DFT results

Compound & Case & Method & Remark & Impurity segregation energy at its preferred segregation site, relative to its preferred site in bulk molybdenum (negative if bound) [eV] \\
\hline
Si impurity at the bcc Mo Σ5 (210)[001] symmetric tilt GB & solute coverage 1.13 atoms/nm² & r²SCAN & this method missed its lab check & -1.40 \\